{"formula": "In2S3", "sg": "Cm", "xc": "r2SCAN+rVV10", "spontaneous electric polarisation (Ps) [μC/cm2]": 17.5, "switching energy barrier ΔE (upper limit) [meV atom⁻¹]": 4.9, "polar well depth ΔE per atom (upper bound) [meV atom⁻¹]": 4.9, "upper bound on the theoretical polarization switching field [MV/cm]": 3.0, "energy difference ΔE (non-polar reference minus polar structure) [meV atom⁻¹]": 4.9}
{"formula": "calcium dichromate", "sg": "P21", "xc": "r2SCAN meta-GGA", "spontaneous electric polarisation (Ps) [μC/cm2]": 2.5, "switching energy barrier ΔE (upper limit) [meV atom⁻¹]": 26.4, "polar well depth ΔE per atom (upper bound) [meV atom⁻¹]": -1.8, "upper bound on the theoretical polarization switching field [MV/cm]": 565, "energy difference ΔE (non-polar reference minus polar structure) [meV atom⁻¹]": -1.8}
{"formula": "Mg4CdTe5", "sg": "P3m1", "xc": "r2SCAN+rVV10", "spontaneous electric polarisation (Ps) [μC/cm2]": 43.6, "switching energy barrier ΔE (upper limit) [meV atom⁻¹]": 98.0, "polar well depth ΔE per atom (upper bound) [meV atom⁻¹]": 98.0, "upper bound on the theoretical polarization switching field [MV/cm]": 26.4, "energy difference ΔE (non-polar reference minus polar structure) [meV atom⁻¹]": 98.0}
{"formula": "FeP3O9", "sg": "Cc", "xc": "r2SCAN+U", "spontaneous electric polarisation (Ps) [μC/cm2]": 0.3, "switching energy barrier ΔE (upper limit) [meV atom⁻¹]": 3.0, "polar well depth ΔE per atom (upper bound) [meV atom⁻¹]": 3.0, "energy difference ΔE (non-polar reference minus polar structure) [meV atom⁻¹]": 3.0}
{"formula": "barium tetragermanate-type BaSi4O9", "sg": "P321", "xc": "r2SCAN meta-GGA", "spontaneous electric polarisation (Ps) [μC/cm2]": 0.0}
{"formula": "Sc2TiO5", "sg": "Cmc21", "xc": "r2SCAN meta-GGA", "spontaneous electric polarisation (Ps) [μC/cm2]": 46.3, "switching energy barrier ΔE (upper limit) [meV atom⁻¹]": 87.5, "polar well depth ΔE per atom (upper bound) [meV atom⁻¹]": 7.5, "upper bound on the theoretical polarization switching field [MV/cm]": 124, "energy difference ΔE (non-polar reference minus polar structure) [meV atom⁻¹]": 7.5}
{"formula": "wurtzite manganese selenide", "xc": "r2SCAN meta-GGA", "spontaneous electric polarisation (Ps) [μC/cm2]": 53.6, "switching energy barrier ΔE (upper limit) [meV atom⁻¹]": 67.9, "polar well depth ΔE per atom (upper bound) [meV atom⁻¹]": 67.9, "upper bound on the theoretical polarization switching field [MV/cm]": 28.1, "energy difference ΔE (non-polar reference minus polar structure) [meV atom⁻¹]": 67.9}
{"formula": "PZT 75/25", "sg": "Pm", "xc": "r2SCAN meta-GGA", "spontaneous electric polarisation (Ps) [μC/cm2]": 78.9, "switching energy barrier ΔE (upper limit) [meV atom⁻¹]": 43.7, "polar well depth ΔE per atom (upper bound) [meV atom⁻¹]": 43.7, "upper bound on the theoretical polarization switching field [MV/cm]": 9.6, "energy difference ΔE (non-polar reference minus polar structure) [meV atom⁻¹]": 43.7}